Computed values

Crystal, Space group, Case, Method, Remark, Result
Ga2O3 in the amorphous phase, -, "O atom (bonded to 3 Ga; 2.65 Å from the defect) at an O vacancy holding one H (charge +1; as H on metal; the missing O was bonded to 3 Ga; nearest metals Ga at 1.9 Å, Ga at 2.0 Å, Ga at 2.4 Å, Ga at 2.8 Å and Ga at 3.6 Å)", r²SCAN, such values missed their lab check; a learned potential made the glass, quadrupole coupling C_Q of ¹⁷O 6.03 MHz; field-gradient asymmetry η 0.14
"In-Ga-Zn oxide (amorphous, 1:1:4 metal atomic ratio)", -, "O atom (bonded to 2 In and 2 Zn; 2.57 Å from the defect) at an O vacancy holding two H (charge 0; as two H on metals; the missing O was bonded to 1 In, 1 Ga and 2 Zn; nearest metals Ga at 1.8 Å, Zn at 2.1 Å, In at 2.4 Å, Zn at 2.6 Å and Ga at 3.3 Å)", LAK on r2SCAN geometries, such values missed their lab check; a learned potential made the glass, quadrupole coupling C_Q of ¹⁷O -0.83 MHz
amorphous indium-gallium oxide (1:1 In:Ga), -, "In atom (bonded to 6 O at 2.07 to 2.33 Å), no defects, quench #7", HSE06 on r2SCAN geometries, "such values missed their lab check, which had only other elements; a learned potential made the glass", quadrupole coupling C_Q of ¹¹⁵In 139 MHz
H interstitial near the Al2O3/Al0.25Ga0.75N(0001) interface, -, "Al2O3/Al0.25Ga0.75N(000-1) (N face) interface 2, 0.9 Å into the Al0.25Ga0.75N, 1 N bonded at q = +1, 2 Al bonded at q = -1", HSE06, "one site in one model; one charge is only metastable; the H stays a proton, with its electrons on the stack's own atoms; this method missed its lab check; includes rebonding", vertical level above valence band of Al0.25Ga0.75N (charge 0 to +1) 2.64 eV; relaxation energy after the vertical transition (charge 0 to +1) 2.09 eV; mass-weighted displacement ΔQ between the charge states (+1/0) 6.1 amu^½ Å
elementary step HCOOH* → CHOH* + O* on CH3-covered Ru(0001) with 5.9 preadsorbed CH3 per nm², -, periodic surface cell of 1.02 square nanometres, RPBE//rev-vdW-DF2, not checked against measurements; an adsorbed state may be short-lived, reaction energy (each species adsorbed separately) 0.27 eV
AlN, -, "Al-site P (P_Al), charge 0, C3v symmetry, atom: the defect's P, with 3 N as neighbours", r²SCAN, -, "single-atom (Einstein) wavenumber (stiffest axis, with all other atoms held) 477 cm-1; single-atom (Einstein) wavenumber (middle axis, with all other atoms held) 407 cm-1; single-atom (Einstein) wavenumber (softest axis, with all other atoms held) 405 cm-1"
bare TiC(100), -, "ordered monolayer of the thiol C10H5F17S (R-SH → RS* + ½ H2, R = 1H,1H,2H,2H-perfluorodecyl), 3.06 molecules per nm², 2 per cell", optB88-vdW on rev-vdW-DF2 geometries, not checked against measurements; noisy by about 0.05 eV, work function of the uncoated surface 4.70 eV
Hf, #194, "interstitial B diffusion, direction of maximum diffusivity, which lies in the (001) plane", r2SCAN+rVV10 + harmonic transition-state theory on rescaled r2SCAN geometries and vibrations, the same calculation in r2SCAN missed its lab check on diffusivities, log10 of the diffusivity in m²/s (100 °C) -34.5; log10 of the diffusivity in m²/s (400 °C) -21.6; log10 of the diffusivity in m²/s (800 °C) -15.6; activation energy of diffusion (Arrhenius slope at 400 °C) 2.14 eV; log10 of the diffusion prefactor D0 in m²/s (400 °C) -5.6
HfO2, #29, "Y–vacancy complex (Y_Hf–V_O), charge 0, spin 1/2, on the O site with 3 Hf at a mean 2.10 Å, about C1 symmetry, nucleus: Hf with 6 O at 2.02 to 2.22 Å, 3.57 Å from the atom with the most spin", DD-PBE0 on HSE06 geometries, the electron may be partly the host's own, net spin on the atom (in its Voronoi cell) 0.164 electrons
α-quartz O2Si, #154, "Ge–Zr complex (Ge_Si–Zr_Si), charge -1, spin 1/2, about C1 symmetry, nucleus: O with 1 Si at 1.59 Å and 1 Ge at 1.83 Å, 1.83 Å from the atom with the most spin", DD-PBE0 on HSE06 geometries, "a lower, rearranged state exists", isotropic ¹⁷O hyperfine coupling a -145 MHz; axial ¹⁷O hyperfine coupling b (A∥ = a + 2b) -20.0 MHz; quadrupole coupling eQVzz/h of ¹⁷O -4.68 MHz; net spin on the atom (in its Voronoi cell) 0.129 electrons
the fourth transition state in the aqueous cleavage of the Si-N bond of SiF3-N(SiH3)2 (a cluster model of silicon nitride) by H3PO4, -, "2 further explicit waters, etchant at 1 mol/L, associative path; at this point: Si-O forms", ωB97M-V/SMD//B3LYP-D4, -, Si-N Wiberg bond order (bond to the leaving group) 0.51; intrinsic atomic orbital charge on the central Si 1.97 e; intrinsic atomic orbital charge on the leaving N -1.10 e; Si-O Wiberg bond order (forming bond) 0.08
β-N4Si3, -, "Ti–vacancy complex (Ti_Si–V_N), N sublattice position coordinated by 3 Si atoms, mean separation 1.73 Å, total spin magnetization 1 μB (charge state 0), 0 μB (charge state -1)", HSE06 + one-dimensional multiphonon theory, "other routes probably dominate; depends on where the coupling is taken; such values missed their lab check badly, and real capture can be far faster", direct multiphonon capture cross-section at 300 K (hole capture at charge -1) 6.4e-22 cm²; direct multiphonon capture cross-section at 150 K (hole capture at charge -1) 4.3e-22 cm²; direct multiphonon capture cross-section at 450 K (hole capture at charge -1) 1.9e-21 cm²; direct multiphonon capture coefficient at 300 K (hole capture at charge -1) 7.4e-15 cm³/s; activation energy of the capture cross-section near 300 K (hole capture at charge -1) 0.05 eV
the gas-phase insertion SiH2I2 + SiF2 → SiHF2SiHI2, -, -, PW6B95-D3(BJ)//ωB97X-D3(BJ), -, reaction enthalpy at 298 K -125.4 kJ/mol
bare TiN(100), -, "surface Ti atom (bonded to H and 5 N, and to Si of the adsorbate; 0.1 Å below the adsorbate-free surface's top heavy atom) beside the adsorbed product of the step SiH4 → SiH3* + H*, coverage 0.86 per nm²", PBEsol ΔSCF on r2SCAN+rVV10 geometries, "its lab check passed, but had no case like this; the program warned about the relaxation's electronic state; its calibration, in a metal, may not carry over; the product may have lower forms", "core-level Ti 2p3/2 binding energy (from the Fermi level, calibrated to one measured line) 454.87 eV"
amorphous InGaZnO4 (cooled at 3 K/ps), -, "O atom (bonded to 2 Ga and 2 Zn at 1.88 to 2.17 Å), defect-free, quenched sample 6", r²SCAN, such values missed their lab check; a learned potential made the glass, quadrupole coupling C_Q of ¹⁷O 3.37 MHz; field-gradient asymmetry η 0.83
AlH2(iPr-amd) adsorbed on Al/Cu-terminated η2-CuAl(001) (axes b < c < a), -, "iPr-amd: N,N'-diisopropylacetamidinate", r2SCAN+rVV10//rev-vdW-DF2, the same calculation in rev-vdW-DF2 missed its lab check on binding energies, harmonic free energy of adsorption at 10 Pa (200 °C) -0.93 eV; harmonic free energy of adsorption at 10 Pa (300 °C) -0.62 eV; harmonic free energy of adsorption at 10 Pa (400 °C) -0.30 eV
amorphous gallium-zinc oxide (1:1 Ga:Zn), -, "Zn atom (bonded to 3 O; to 4 O without the defect; 2.27 Å from the defect) at an O vacancy (charge +2; the missing O was bonded to 4 Zn; nearest metals Zn at 2.3 Å, Zn at 2.5 Å, Zn at 2.7 Å, Zn at 2.7 Å and Ga at 3.3 Å)", HSE06 on r2SCAN geometries, such values missed their lab check; a learned potential made the glass, quadrupole coupling C_Q of ⁶⁷Zn 51.4 MHz
reaction Ru(dmbd)(CO)3* → Ru(dmbd)(CO)2* + CO* on Al-terminated RuAl(100) precovered with 22.3 Ru per nm², -, "1.61 nm² cell, dmbd: 2,3-dimethylbutadiene", RPBE//rev-vdW-DF2, the search may have missed a lower arrangement of the layer; it binds differently on the clean surface, "energy of the transition state less that on the clean surface, both relative to the gas -3.77 eV"
AuAl2, Fm-3m, Hf on Au's site, PBEsol on r2SCAN geometries, not checked against measurements, solution energy (against bulk Hf and bulk Au) 3.81 eV
"rearranged form of amorphous Al2O3 with OH, then modified (added HF: 3.6 per nm²)", -, "recoil ejection of AlF from the surface, kick along the outward normal to the group AlF as a whole with ligands that it shared with its neighbours, which has 5 Al-O and 1 F-Al bonds to the surface and whose Al lies 3.63 Å below the highest atom, 1.11 nm² cell at 0 K, one trajectory after a recoil of 24.94 eV, the departing fragment being the kicked atoms with any ligands that hung on them, less any that have broken away", r2SCAN molecular dynamics, a learned potential made the glass, kinetic energy of the departing fragment along the normal (at 52.89 fs) 2.57 eV; kinetic energy of the departing fragment along the normal (at 68.97 fs) 1.80 eV; kinetic energy of the departing fragment along the normal (at 90.73 fs) 0.75 eV; kinetic energy of the departing fragment along the normal (at 127.37 fs) 0.42 eV
4H-CSi, -, "Mg–S complex (Mg_Si–S_C), global-minimum configuration found for each charge state", DD-r2SCAN, not checked against measurements, transition level above valence band (+1/0) 0.62 eV; pressure coefficient of the transition level's height above the valence band (+1/0) 1 meV/GPa; pressure coefficient of the transition level's depth below the conduction band (+1/0) 2 meV/GPa
Ir, #225, "atomic chlorine adsorbed on the (111) surface, (332) vicinal, no reconstruction, B step close-packed with triangular microfacet, terrace 12.5 Å, θ = 1 Cl per 8.1 Å of step, step-bound Cl, Ir coordination 1 (step edge), 1 (terrace)", PBEsol, -, height above the unrelaxed step edge 0.21 Å; offset from the unrelaxed step edge towards the lower terrace 2.35 Å; shortest Cl-Ir distance 2.40 Å
elementary step MoO2Cl2* → MoOCl2* + O* on CH3-covered Mo(110) with 3.6 preadsorbed CH3 per nm², -, periodic surface cell of 1.12 square nanometres, harmonic transition-state theory on optB88-vdW//rev-vdW-DF2, "the same calculation in rev-vdW-DF2 missed its lab check on clean surfaces' barriers; may be too fast, as any rise to the separated fragments isn't counted", "log10 of the forward rate constant in s⁻¹ (200 °C) 11.2; log10 of the forward rate constant in s⁻¹ (300 °C) 11.5; log10 of the forward rate constant in s⁻¹ (400 °C) 11.6; log10 of the reaction probability per collision from the gas (300 °C, if the layer doesn't block it) 0.0"
single Re atom adsorbed on Si(111) with a monolayer of Cl (one atop each top-layer Si atom), -, -, HSE06+D3(BJ)//r2SCAN+rVV10, the same calculation in r2SCAN+rVV10 missed its lab check on metal adatoms; the program warned about an electronic state, adsorption energy from the free atom (negative if bound) -3.446 eV